Q: What does DD-r²SCAN give for the V_O–F_O center in rutile germania (ground-state structure at each charge state q) (remark: not checked against measurements)?
A: The lowest of the three principal elastic dipole components, charge +1, Fermi level pinned to the VBM (positive = lattice dilation) is -7.2 eV, the median eigenvalue of Pij for q = +1 and EF = Ev (positive = lattice expansion) is 0.5 eV and the highest principal component of the elastic dipole tensor, P_max (charge state +1, Fermi level at the valence band maximum, positive for expansion of the host) is 15.3 eV.

Task: estimate the r²SCAN+rVV10 result for a surface O atom (bonded to Al, and to Ta of the adsorbate; 0.4 Å above the adsorbate-free surface's top heavy atom) beside the adsorbed product of the step O-H* + Ta(NMe2)5 → O-Ta(NMe2)4* + HNMe2 on hydroxylated α-Al2O3(0001), with 15.3 bridging OH per nm² (coverage 0.73 per nm²) (remark: the product may have lower forms).
Answer: r(O-Al) 1.89 angstrom and O(surface)-Ta(adsorbate) bond distance 1.87 angstrom

Task: estimate the ωB97M(2)//PBE0-D3(BJ) result for the gas-phase reaction Sn(iPr-amd)2 + H2O → Sn(OH)(iPr-amd) + HiPr-amd (iPr-amd: N,N'-diisopropylacetamidinato) (remark: not checked against measurements).
Answer: ΔrH(298 K) 13.3 kJ mol⁻¹

Task: estimate the rev-vdW-DF2 result for the Mo(NH3)F4 adsorbate on the mixed molybdenum/nitrogen termination of beta-Mo2N(001).
Answer: net Bader charge of the adsorbate -1.17 e, work-function difference between the surface with and without the adsorbate, one adsorbate per 1.08 nm² -1.08 eV and highest harmonic vibrational frequency of the adsorbate 3469 cm⁻¹